Calculated properties

[transition-state theory on RPBE] one Sn adatom at the A step of Co(0001), the step with a square microfacet (remark: the same calculation in r2SCAN+rVV10 missed its lab check on barriers): k_edge per path for hopping along the step foot (T = 25 °C) = 3.1e+08 s⁻¹, k_edge per path for hopping along the step foot (T = 100 °C) = 1.7e+09 s⁻¹, k_edge per path for hopping along the step foot (T = 250 °C) = 1.3e+10 s⁻¹, k_edge per path for hopping along the step foot (T = 400 °C) = 3.8e+10 s⁻¹
[transition-state theory on PBEsol with r²SCAN+rVV10's prefactor] one Sb adatom at the A step of Au(111), the step with a square microfacet (remark: the same calculation in r2SCAN+rVV10 missed its lab check on barriers): k_edge per path for hopping along the step foot (T = 25 °C) = 55 s⁻¹, k_edge per path for hopping along the step foot (T = 100 °C) = 7900 s⁻¹, k_edge per path for hopping along the step foot (T = 250 °C) = 2.3e+06 s⁻¹, k_edge per path for hopping along the step foot (T = 400 °C) = 5.2e+07 s⁻¹